Calculated properties

FeScF6 in R-3, no. 148 by r2SCAN+U → ω_max 677 cm^-1, zone-center wavenumber νLO of the highest longitudinal mode 677 cm^-1, first moment of the normalized phonon density of states 287 cm^-1, Debye temperature θD from the average phonon frequency 551 K, largest frequency gap in the phonon band structure 85 cm^-1, zero-point energy 53.5 meV per atom